formula, method, remark, refractive index at 633 nm
SiC0.085N0.324 glass (mass density 2.488 g cm⁻³), r²SCAN with HSE06's shift, a learned potential made the glass; this method failed a lab check: refractive index, 3.534